First-principles data

According to r²SCAN, diffusion of Rh-site Ti via Rh vacancies in Rh has an Em (3D) of 1.81 eV, a highest saddle-point energy for solute jumps of 1.07 eV, a Q (diffusion) of 3.70 eV, an E_f^vac of 1.81 eV and a binding energy between a solute atom and a vacancy (positive if favourable) of -0.08 eV.

According to r²SCAN, the (10-1) face of ThCu2Ba2S5 (C2/m) (terminated by a half-occupied layer of Cu over S and S, from the bulk band edges) has an ionization energy of 4.87 eV.